Computed values

Task: estimate the r2SCAN ΔSCF on r2SCAN+rVV10 geometries result for an O atom (bonded to H and C, and to La of the surface; donating an H bond to O) of intact adsorbed iPrOH on clean hexagonal La2O3(0001) (at a coverage of 0.83/nm²) (remark: its lab check passed, but had no case like this; the substrate's O line converged slowly).
Answer: initial-state part of the O 1s shift (relative to the substrate's own line) 1.83 eV

Q: What does r2SCAN ΔSCF on r2SCAN+rVV10 geometries give for an O atom (in O2; bonded to O, and to Si of the surface; accepting an H bond from N) of reacted O3 (split into H2NO (with NH2 from the slab, with no bond to the surface) and O2 (on Si)) on β-Si3N4(10-10) with 4.5 NH2 and 4.5 NH per nm² (coverage 0.76 per nm²) (remark: not checked against measurements; other products may be lower)?
A: The initial-state part of the O 1s shift (relative to O bonded to O in gaseous O3) is -2.51 eV.

Q: What does PBEsol ΔSCF on HSE06 geometries give for an O atom (bonded to 2 Si at 1.61 to 1.62 Å with an angle of 150°; 2.3 Å from the defect's centre; 6.5 Å into the amorphous SiO2 from the other interface) at an O vacancy (charge +1; spin moment 1 μB; 5.9 Å into the amorphous SiO2 from the interface) in a stack of all-amorphous Al2O3-on-SiO2 stack (remark: atoms' shifts narrowly missed their lab check; one small model of the interface; includes this model's interface dipole)?
A: The initial-state part of the O 1s shift (relative to the mean line inside the amorphous Al2O3 without the defect) is 0.96 eV and the final-state (screening) part of the O 1s shift (relative to the mean line inside the amorphous Al2O3 without the defect) is 0.43 eV.

Task: estimate the r2SCAN ΔSCF on r2SCAN+rVV10 geometries result for an O atom (bonded to Mo) of intact adsorbed MoO2Cl2 on pristine wurtzite ZnO(10-10) (at a coverage of 0.75/nm²) (remark: its lab check passed, but had no case like this; partly dissociated, with a bond stretched by over 18%; at best metastable, as a reacted form is lower).
Answer: initial-state part of the O 1s shift (relative to the substrate's own line) 1.16 eV